compound  symmetry  functional  formation enthalpy [eV atom⁻¹]
Ti3MoCo2  P4/mmm  MACE-MPA-0 (machine-learned potential)  -0.30